* heavily Se-doped InN (P6₃mc) at a doping level of 8.9×10²⁰ cm⁻³ (2.78% of N replaced), periodic neutral impurities, r2SCAN lattice of the undoped host, spin-orbit coupling neglected: DFT-r2SCAN (remark: the same calculation in HSE06 missed its lab check) rise of the absorption edge (undoped host with as many electrons in rigid bands) 1.741 eV, optical effective mass (undoped host with as many electrons in rigid bands) 0.426 m_e, unscreened plasma energy (undoped host with as many electrons in rigid bands) 1.70 eV
* rhombohedral ordered PbZr0.5Ti0.5O3 (R3m), interstitial silver: DD-RSH-CAM (remark: a lower state may be missing; this method missed its lab check on levels) emission width at 300 K (electron capture at charge +2) 0.68 eV
* the gas-phase insertion Ti(CH3)Cl3 + SiCl2 → Ti(SiCl2CH3)Cl3: transition-state theory with Eckart tunneling on r²SCAN-D4//ωB97X-D3(BJ) (remark: the same calculation in ωB97M-V missed its lab check on rates; may be far slower at low pressure) log10 of the rate constant in cm³ molecule⁻¹ s⁻¹ (100 °C, high-pressure limit) -14.5, log10 of the rate constant in cm³ molecule⁻¹ s⁻¹ (200 °C, high-pressure limit) -14.5, log10 of the rate constant in cm³ molecule⁻¹ s⁻¹ (300 °C, high-pressure limit) -14.5, log10 of the rate constant in cm³ molecule⁻¹ s⁻¹ (400 °C, high-pressure limit) -14.5
* TaCl* → Ta* + Cl* step on Al-terminated Al3Ta(110) carrying a preadsorbed aluminum density of 17.2 per nm², slab cell with a surface area of 1.4 nm²: harmonic transition-state theory on RPBE//rev-vdW-DF2 (remark: the surface itself rearranges; a lower path, on which other bonds change too, may exist) log10 of the forward rate constant in s⁻¹ (200 °C) -2.7, log10 of the forward rate constant in s⁻¹ (300 °C) 0.0, log10 of the forward rate constant in s⁻¹ (400 °C) 1.8
* OH⁻/N(CH3)4⁺ etching of the Si-H bond of SiF3-H in water, extra explicit H2O: 3, etchant: 1 mol/L, preassociated, mechanism: associative: LC-ωPBE-D3(BJ)/SMD//B3LYP-D4 (remark: this method missed its lab check; no saddle was found, so a constrained structure stands in for it) Gibbs energy of the first transition state relative to the separated reactants (Si-O forms, 25 °C) 28.4 kJ/mol
* diamond (C), manganese at a substitutional site, spin state with total moment 1 μB for defect charge 0 and 0 μB for defect charge -1: HISS (remark: this method missed its lab check) transition level above valence band (0/-1) 3.42 eV, transition level below conduction band (0/-1) 2.60 eV
* surface reaction SiBrI(ads) → SiBr(ads) + I(ads) on ScSi(010) with mixed Sc/Si termination (c < a < b): harmonic transition-state theory on r²SCAN+rVV10//rev-vdW-DF2 (remark: the same calculation in rev-vdW-DF2 missed its lab check on barriers; no saddle was found on the path; further bonds break past the saddle) log10 of the forward rate constant in s⁻¹ (200 °C) 11.1, log10 of the forward rate constant in s⁻¹ (300 °C) 11.5, log10 of the forward rate constant in s⁻¹ (400 °C) 11.8
* SiC (P63mc), interstitial Si at the Si core of the basal 90° Shockley partial, 4H polytype, Burgers vector 1/3⟨1-100⟩, line along ⟨11-20⟩, glide plane (0001), core structure: glide set, with the single-period reconstruction, one defect per 12.3 Å of line: HSE06 on r²SCAN geometries (remark: the same calculation in r2SCAN missed its lab check in Si; may include the metastable core's own relaxation) binding energy to the dislocation (positive if they attract, Fermi level at mid-gap, charge 0 at the core and +2 in the bulk) 3.85 eV, binding energy to the dislocation (positive if they attract, charge +2) 3.60 eV, binding energy to the dislocation (positive if they attract, charge 0) 5.05 eV
* glassy InGaZnO4, O atom (bonded to 1 In, 2 Ga and 1 Zn; 3.38 Å from the defect) at an O vacancy with one H 4.1 Å away (charge -1; as H on metal; the missing O was bonded to 2 Ga and 1 Zn; the metals nearest to the vacant site are In at 2.0 Å, In at 2.1 Å, In at 2.4 Å, Ga at 2.8 Å and Ga at 3.5 Å): LAK on r²SCAN geometries (remark: such values missed their lab check; a learned potential made the glass; it may ionize in a larger cell; metals trap two of the electrons, and in HSE06 such forms are almost never as stable as charge +1) quadrupole coupling C_Q of ¹⁷O -1.95 MHz
* hydroxylated monoclinic ZrO2(001) surface (7.5 bridging OH/nm²), C atom (in C6H17HfN2O; bonded to 3 H and N; one of 2 alike) of the adsorbed product of the step O-Hf(NEtMe)3* + H2O → O-Hf(NEtMe)2(OH)* + HNEtMe (earlier: Hf(NEtMe)4 binds at O-H and loses NEtMe as HNEtMe), adsorbed at a surface density of 0.93 × 10¹⁴ per cm²: PBEsol ΔSCF on r²SCAN+rVV10 geometries (remark: its lab check passed, but had no case like this; the product may have lower forms) core-level C 1s binding energy (from the vacuum level of the adsorbate-free surface, calibrated to one measured line) 290.13 eV
* α-Al2O3 (R-3c), vacancy–yttrium complex (V_O–Y_Al), -1 charge state, S = 1/2, symmetry close to C1: DFT-HSE06 net spin on all the Al atoms 0.38 electrons, net spin on all the O atoms 0.26 electrons, net spin on all the Y atoms 0.36 electrons
* YAG (Y3Al5O12) (Ia-3d), rhenium-for-aluminum substitution, substitutional 16a site bonded to 6 O, mean bond length at the site 1.92 Å, chemical-potential limit that minimises the formation energy, μ_Re − μ_Re(elemental) = 0 eV, μ_Al − μ_Al(elemental) = -4.69 eV: r²SCAN with HSE06 band edges (remark: not checked against measurements) formation energy with Fermi level at valence band top (charge +2) -4.61 eV, formation energy with Fermi level at valence band top (charge +1) -2.41 eV, formation energy with Fermi level at valence band top (charge 0) 2.50 eV, formation energy with Fermi level at valence band top (charge -1) 7.97 eV, formation energy with Fermi level at valence band top (charge -2) 13.63 eV, formation energy with Fermi level in mid gap 0.72 eV
* alpha-quartz GeO2 (P3121), interstitial H next to interstitial H, charge +1, spin 1/2, about C1 symmetry, nucleus: O with 1 H at 0.98 Å and 2 Ge at 1.85 to 1.99 Å, 1.99 Å from the atom with the most spin: DD-PBE0 on HSE06 geometries (remark: this charge is never the stable one) isotropic ¹⁷O hyperfine coupling a -43.7 MHz, axial ¹⁷O hyperfine coupling b (A∥ = a + 2b) -4.21 MHz, quadrupole coupling eQVzz/h of ¹⁷O 8.58 MHz, net spin on the atom (in its Voronoi cell) 0.026 electrons
* bare RuAl(110), ordered monolayer of the phosphonic acid C6H7O3P (R-PO(OH)2 → RPO3H* + ½ H2, R = phenyl), 3.19 molecules per nm², 2 per cell: rev-vdW-DF2 (remark: this kind of calculation missed its lab check; r2SCAN+rVV10's magnetism here may be an artefact; such changes were mostly too negative; a ring has leant over, and binds through its carbons) change in work function on coating -0.25 eV
* AlN, sulfur–oxygen complex (S_N–O_N), most stable geometry for each charge state: DFT-HSE06 (remark: the pair may not be bound; not checked against measurements) lowest principal value of the elastic dipole (positive if it expands the crystal) (charge +2, Fermi level at the valence band top) 9.9 eV, middle principal value of the elastic dipole (positive if it expands the crystal) (charge +2, Fermi level at the valence band top) 10.0 eV, highest principal value of the elastic dipole (positive if it expands the crystal) (charge +2, Fermi level at the valence band top) 24.1 eV
* tetragonal Ru2Al3 (I4/mmm), germanium diffusion by exchange with a vacancy, starting from Ge_Ru + V_Ru, lowest-energy pair with Ge moved to the Al site: optB86b-vdW on r²SCAN geometries (remark: not checked against measurements; the host rearranges differently round the pair and the lone vacancy) solute-vacancy binding energy (positive if they attract) 0.65 eV
* TiAlN2 (I41/amd), Nb on Al's site, an ordered alloy: DFT-r2SCAN (remark: not checked against measurements) solution energy (against bulk Nb and bulk Al) -0.12 eV
* indium gallium oxide (amorphous, 1 In per 2 Ga), O atom (of those within 4 Å) whose 1s level changes most at an O vacancy (charge 0): r²SCAN with half a core hole (remark: such values missed their lab check; a learned potential made the glass; some sites may ionize in a larger cell; some sites include a lasting rearrangement of the glass) shift of the centroid of the O K-edge absorption (relative to the same atom without the defect, mean over the 3 sites where it's bonded to 2 In and 2 Ga) -0.35 eV, shift of the centroid of the O K-edge absorption (relative to the same atom without the defect, mean over the 14 sites where it's bonded to 1 In and 2 Ga) -0.12 eV
* gaseous ZrCl3(dmae), name: trichloro(2-dimethylaminoethoxo)zirconium: binary-encounter-Bethe (BEB) theory on G0W0 levels//ωB97X-D3(BJ) (remark: not checked against measurements) peak total electron-impact ionization cross section 29.5 Å², electron energy at the peak of the ionization cross section 74 eV
* SiO2(101) (α-cristobalite, 4.9 single silanols/nm²), band of the Si-O stretch of OH bonded to Si (mixed with the bend of OH bonded to Si; motion of the slab's own bonds; the lower in wavenumber of 2 such; one mode per cell) at the reacting site after the step O-SiMe3* + SiH2Cl2 → O-SiH2Cl* + SiMe3Cl (earlier: SiMe3(NMe2) binds at O-H and loses NMe2 as HNMe2), 1.6 nm² per periodic cell: DFT-PBEsol (remark: not checked against measurements; the product may have lower forms) infrared intensity (per cell, field normal to the surface) 50 km/mol
* otherwise hydrogen-terminated Si(110) surface, band of the bend of SiH bonded to three Si (4 modes per cell) at the reacting site after the step SnH4(g) → SnH3* + H* (at two bonded surface atoms (bare Si and bare Si)), 1.3 nm² per periodic cell: rev-vdW-DF2 (remark: not checked against measurements; the product may have lower forms) infrared intensity (per cell, field normal to the surface) 21 km/mol
* GaF3(s) (R-3c), etch reaction GaF3(s) + Hacnac(g) → GaF2(acnac)(g) + HF(g) (acnac = 4-iminopent-2-en-2-olate): rev-vdW-DF2//r²SCAN+rVV10 (remark: only r2SCAN+rVV10 has a lab check's verdict) overall reaction energy per atom removed 1.22 eV
* amorphous Al2O3 film on amorphous InGaZnO4, O atom (bonded to 1 H at 0.97 Å, 1 Ga at 2.08 Å, 1 Zn at 2.23 Å and 1 In at 2.26 Å; bonded to the added H; 0.9 Å into the amorphous InGaZnO4 from the interface) at an O vacancy with added H and F (charge +2; 0.6 Å into the amorphous InGaZnO4 from the interface) in a stack: r²SCAN ΔSCF on HSE06 geometries (remark: atoms' shifts narrowly missed their lab check; one small model of the interface; includes a wider rearrangement of the stack; an unsure alignment) core-level O 1s binding-energy shift (relative to the mean line inside the amorphous InGaZnO4 without the defect) 1.93 eV
* tetragonal Os2Al3 (I4/mmm), free-standing 2.83 nm thick (001) film, 20 atomic planes, both surfaces ending in Al 1.26 Å above the adjacent Os plane as cut: RPBE on rescaled r²SCAN geometries (remark: this method missed its lab check on elements' work functions) work function 3.16 eV